Formula & Space group & System & Functional & Remark & Substitution energy [eV] \\
\hline
Li4PtPdGa2 & R3m, #160 & gallium-site germanium (Ge_Ga) (next to 4 Li, 1 Pd and 3 Pt), 1 in every 8 substituted & PET-MAD-S 1.6 (machine-learned potential) & - & -0.01 \\
Pb2CuTeO6 & I4/m, #87 & oxygen-site fluorine (F_O) (1-fold site), 1 in every 30 substituted & GGA-PBEsol & doubtful & -1.77 \\
TaNbVN3 & R3 & Mo substituting for Ta, 1 in 4 & PET-OMat-S (machine-learned potential) & - & 1.38 \\
MgZnO2 & R-3m & Ga substituting for Zn, under +1% of biaxial strain in the (0001) plane ({111} on the underlying cubic axes), 1 in 7 & MACE-MPA-0 (machine-learned potential) & - & 0.49 \\
In2Ga2As3Sb & R3m & Fe substituting for Ga (site 2 of 2), 1 in 8 & GGA-PBEsol & doubtful & 1.79 \\
Hf4TiC5 & C2/m & Nb substituting for Hf (site 2 of 2), 1 in 12 & vdW-DF-cx & doubtful: it includes the strain energy of another functional's geometry & 0.65 \\
RbZn4As3 & P4/mmm, #123 & rubidium-site cesium (Cs_Rb), 1 in every 4 substituted & GGA-PBEsol & - & -0.12 \\
WMoAl10 & P312, #149 & aluminum-site gallium (Ga_Al) (site 2 of 5), 1 in every 30 substituted & GGA-PBE & - & 0.42 \\
Ga2Al3P5 & Cm & Sn substituting for Ga, 1 in 6 & PET-MAD-S 1.6 (machine-learned potential) & - & 1.11 \\
α-Fe & - & manganese on a lattice site (Mn_Fe), 1 in every 32 substituted & GGA-PBEsol & - & 0.20 \\
Hg4STe3 & I-42m, #121 & sulfur-site phosphorus (P_S), 1 in every 4 substituted & r²SCAN & doubtful & 0.97 \\
BaSrTi2O6 & R3m, #160 & titanium-site vanadium (site 1 of 2), 1 in every 8 substituted & GGA-PBEsol & - & 2.32 \\
AuCu3Sn4 & C2/m, #12 & gold-site cadmium (Cd_Au), 1 in every 4 substituted & r²SCAN & doubtful: it includes the strain energy of another functional's geometry & 0.96 \\
A15 Ti3Au & - & gold-site lithium (Li_Au), 1 in every 8 substituted & r²SCAN & - & 3.11 \\
chalcopyrite LiGaTe2 & I-42d, #122 & gallium-site aluminum (Al_Ga), 1 in every 10 substituted & DFT-LDA & doubtful: it includes the strain energy of another functional's geometry & -0.40 \\
Ta2NbWAl12 & Pmmm, #47 & aluminum-site zinc (Zn_Al) (site 1 of 6), 1 in every 24 substituted & SevenNet-0 (machine-learned potential) & - & 0.73 \\